DFT results

Q: What does BLYP give for pyrophanite (TiMnO3)?
A: The highest phonon at Γ with LO-TO splitting is 645 cm⁻¹.

Q: What does PBEsol give for hexagonal close-packed Zn (remark: the same as without the splitting, since it has no polar mode)?
A: The highest phonon at Γ with LO-TO splitting is 159 cm⁻¹.

Task: estimate the revPBE result for double perovskite WMgBa2O6 (Fm-3m, no. 225).
Answer: highest phonon at Γ with LO-TO splitting 765 cm⁻¹

Q: What does HSE06 give for LiV3O8 (P21/m)?
A: The highest phonon at Γ with LO-TO splitting is 1117 cm⁻¹.

Q: What does BLYP give for antimonselite (Sb2Se3) (remark: it relaxed far from the starting structure)?
A: The highest phonon at Γ with LO-TO splitting is 220 cm⁻¹.

Task: estimate the RPBE result for rock-salt MgS (Fm-3m, no. 225).
Answer: highest phonon at Γ with LO-TO splitting 382 cm⁻¹ and LO phonon at Γ 382 cm⁻¹
As measured, it has a zone-centre LO phonon of 430 cm⁻¹ (NaCl type).

Q: What does BLYP give for monoclinic nickel tungsten oxide NiWO4 (P2/c, no. 13)?
A: The highest phonon at Γ with LO-TO splitting is 802 cm⁻¹.

Q: What does HSE06+D3 give for B1 RbBr?
A: The highest phonon at Γ with LO-TO splitting is 132 cm⁻¹ and the LO phonon at Γ is 132 cm⁻¹.
In the lab, it shows a zone-centre LO phonon of 127 cm⁻¹ (infrared reflectivity oscillator fit).

Q: What does rVV10 give for tetragonal copper iron sulfide CuFeS2 (I-42d, no. 122) (remark: the same as without the splitting, since it is a metal in rVV10)?
A: The highest phonon at Γ with LO-TO splitting is 357 cm⁻¹.

Task: estimate the B3LYP result for zinc-blende CdTe.
Answer: highest phonon at Γ with LO-TO splitting 156 cm⁻¹ and LO phonon at Γ 156 cm⁻¹
Measurements on it find a zone-centre LO phonon of 21.1 meV (bulk, approximate).

Q: What does vdW-DF3-opt2 give for Ti4AlN3 MAX phase (remark: the same as without the splitting, since it is a metal in vdW-DF3-opt2)?
A: The highest phonon at Γ with LO-TO splitting is 614 cm⁻¹.

Q: What does RPBE give for gamma-CuBr?
A: The highest phonon at Γ with LO-TO splitting is 130 cm⁻¹ and the LO phonon at Γ is 130 cm⁻¹.
Measurements on it find a zone-centre LO phonon of 161 cm⁻¹ (zincblende).

Q: What does HSE06 give for Nb2CAs MAX phase (remark: the same as without the splitting, since it is a metal in HSE06)?
A: The highest phonon at Γ with LO-TO splitting is 630 cm⁻¹.

Task: estimate the HSEsol result for cubic copper nitride Cu3N (Pm-3m, no. 221).
Answer: highest phonon at Γ with LO-TO splitting 705 cm⁻¹ and LO phonon at Γ 705 cm⁻¹

Q: What does PBE give for perovskite MnTbO3?
A: The highest phonon at Γ with LO-TO splitting is 656 cm⁻¹.

Q: What does LDA give for AlN (F-43m)?
A: The highest phonon at Γ with LO-TO splitting is 902 cm⁻¹ and the LO phonon at Γ is 902 cm⁻¹.
In the lab, it shows a zone-centre LO phonon of 902 cm⁻¹ (zincblende).